First-principles data

Formula & Symmetry & Case & Theory & Remark & Result \\
\hline
tetragonal Zn6NiFe3V2 & I4mm, #107 & - & PBEsol+DMFT & - & maximum dynamically screened moment of a d shell in the paramagnetic state 2.133 μ_B; largest instantaneous d-shell magnetic moment 2.454 μ_B \\
orthorhombic Ga3CuLa & Fmm2, #42 & - & HSE06 & - & DOS near EF (about ±0.4 eV) 0.263 states/eV per atom \\
Pb2CaBr6 & - & substitutional Se impurity at the Br site (Se_Br) (next to 3 Pb) in a sheet, substitution level 1/18 & HISS & - & electron affinity 6.06 eV \\
IrIn8O8 & I4/mmm & neutral Ir-on-In antisite (site 1 of 2), 34-atom cell & r2SCAN & - & DOS near EF (about ±0.4 eV) 0.047 states/eV per atom; cell spin magnetic moment 0.000 μ_B; maximum local spin moment 0.000 μ_B \\
tetragonal Al3B2As5 & I-4m2, #119 & (100) surface, 7.4 Å thin film & HSE06 & - & E_vac − E_VBM 5.18 eV \\
orthorhombic GaRh6Sc5 & Immm, #71 & neutral vacant Sc site (Va_Sc) (site 2 of 3), 24 atoms per supercell, pure elements as reference & r2SCAN & - & defect formation enthalpy ΔHf 3.55 eV \\
tetragonal Ga4Rh & P-42_1c, #114 & (101) surface, 7.9 Å thin film & BLYP & - & calculated energy band gap 0.00 eV \\
monoclinic PtCa2Ge2 & C2/m, #12 & - & r2SCAN & - & length of lattice vector a 10.68 angstrom; lattice parameter b 4.377 angstrom; cell parameter along the c axis 10.52 angstrom \\
L12 Ru3Nb & - & substitutional Pb impurity at the Nb site (Pb_Nb), substitution level 1/8 & optB88-vdW & doubtful: it includes the strain energy of another functional's geometry & substitution energy 3.48 eV \\
tetragonal VTiGe & P4/nmm, #129 & (001) surface, 7.0 Å thin film & PET-OMat-S (machine-learned potential) & - & surface energy per unit area 1.71 J m-2 \\
rhombohedral AcNaPo2 & R-3m, #166 & (11-20) surface, 9.6 Å thin film & r2SCAN & - & electron affinity 2.67 eV \\
rhombohedral InAg5 & R3m, #160 & substitutional Hg impurity at the In site (Hg_In), substitution level 1/4 & PBEsol & doubtful & substitution energy -0.11 eV \\